Calculations on ordered Sn0.25Ge0.75Se0.75Te0.25 (Pm) (shear strain of +1.8% between the [100] and [010] directions) with SCAN yield a reciprocal of the direction-averaged inverse hole effective mass of 0.244 m₀. Calculations on InSc2Y2N5 (R3m) (+1.5% biaxial strain parallel to (0001)) with PBEsol yield a reciprocal of the direction-averaged inverse hole effective mass of 0.615 m₀, an energy difference ΔE with respect to the unstrained lattice of 7.069 meV per atom and a mean biaxial stress (tension positive) of 5.891 GPa.